## BH₂F/Rh(211) adsorption system
rev-vdW-DF2 results
remark: some starts fell apart, so it may be short-lived
shortest B-Rh distance (adsorbate B, surface Rh): 2.08 Å
shortest H-Rh distance (adsorbate H, surface Rh): 1.67 Å
B–H bond distance in the adsorbate: 1.47 Å
B–F bond distance in the adsorbate: 1.33 Å